{"formula": "V2Al", "sg": "I4/mmm, tetragonal", "xc": "DFT (LDA)", "remark": "doubtful: it includes the strain energy of another functional's geometry", "E_form [eV atom⁻¹]": -0.17}
{"formula": "Ta3W2Mo", "sg": "Cmmm, orthorhombic", "xc": "optB88-vdW", "remark": "doubtful: it includes the strain energy of another functional's geometry", "E_form [eV atom⁻¹]": -0.13}
{"formula": "La2Rh4PdBi3", "sg": "P-4m2, tetragonal", "xc": "DFT-PBEsol", "E_form [eV atom⁻¹]": -0.51}
{"formula": "Ti2V3Rh", "sg": "R-3m, rhombohedral", "xc": "r2SCAN+D3(BJ)-ATM", "E_form [eV atom⁻¹]": -0.30}
{"formula": "Zr4V4SiGe3", "sg": "Pm", "xc": "hybrid DFT (HSE06)", "E_form [eV atom⁻¹]": -0.80}
{"formula": "Na2PbSiSe4", "sg": "I-42m, tetragonal", "xc": "DFT (r2SCAN)", "E_form [eV atom⁻¹]": -0.89}
{"formula": "Eu2H3F", "sg": "P-3m1, trigonal", "xc": "DFT (r2SCAN)", "E_form [eV atom⁻¹]": -1.48}
{"formula": "ZnAt2", "sg": "P63mc, hexagonal", "xc": "GAM", "remark": "doubtful: it includes the strain energy of another functional's geometry", "E_form [eV atom⁻¹]": -0.43}
{"formula": "LaPtPO", "sg": "P4/nmm, tetragonal", "xc": "AM05", "E_form [eV atom⁻¹]": -1.92}
{"formula": "NaRuO3", "sg": "R-3c", "xc": "DFT (r2SCAN)", "remark": "not the ground state", "E_form [eV atom⁻¹]": -1.38}
{"formula": "Ni3Ag", "sg": "I4/mmm, tetragonal", "xc": "DFT (r2SCAN)", "E_form [eV atom⁻¹]": 0.27}
{"formula": "InGa3Al4Sb8", "sg": "R3m, rhombohedral", "xc": "DFT-PBEsol", "E_form [eV atom⁻¹]": -0.10}
{"formula": "Co3Pd", "sg": "P-6m2, hexagonal", "xc": "SevenNet-0 (machine-learned potential)", "E_form [eV atom⁻¹]": 0.06}
{"formula": "PbSnMgTe3", "sg": "Imm2, orthorhombic", "xc": "BLYP", "remark": "doubtful: it includes the strain energy of another functional's geometry", "E_form [eV atom⁻¹]": -0.49}
{"formula": "Ti3Ru4Ni2Al3", "sg": "P-3m1, trigonal", "case": "P-3m1 site ordering, fraction of unlike pairs = 33%", "xc": "DFT-PBEsol", "E_form [eV atom⁻¹]": -0.73}
{"formula": "CaMg2MnSe4", "sg": "Fmmm, orthorhombic", "xc": "DFT (LDA)", "remark": "doubtful: it includes the strain energy of another functional's geometry", "E_form [eV atom⁻¹]": -1.20}
{"formula": "Ag2MgS2", "sg": "P21/c, monoclinic", "xc": "DFT-PBEsol", "E_form [eV atom⁻¹]": -0.50}
{"formula": "BaSr2CaSb2O", "sg": "I4mm, tetragonal", "xc": "SCAN", "remark": "doubtful: it includes the strain energy of another functional's geometry", "E_form [eV atom⁻¹]": -1.75}
{"formula": "C5FeS5", "sg": "C2/c, monoclinic", "xc": "DFT (LDA)", "E_form [eV atom⁻¹]": 0.75}
{"formula": "Y4IrO3", "sg": "Cmmm, orthorhombic", "xc": "DFT (r2SCAN)", "E_form [eV atom⁻¹]": -2.33}
{"formula": "anatase hafnium(IV) oxide", "sg": "I41/amd, tetragonal", "measured": "HfO2 (monoclinic, P21/c): formation enthalpy -1113 kJ/mol (298 K)", "xc": "DFT-PBEsol", "E_form [eV atom⁻¹]": -3.65}
{"formula": "indium monoantimonide", "sg": "P-6m2, hexagonal", "measured": "InSb (F-43m): formation enthalpy -30.5 kJ/mol (298.15 K)", "xc": "TPSS", "E_form [eV atom⁻¹]": 0.07}
{"formula": "KYNb2O6", "sg": "I-42m, tetragonal", "xc": "DFT (r2SCAN)", "E_form [eV atom⁻¹]": -2.93}
{"formula": "SrAg2Te2", "sg": "P-3m1, trigonal", "xc": "hybrid DFT (HSE06)", "E_form [eV atom⁻¹]": -0.90}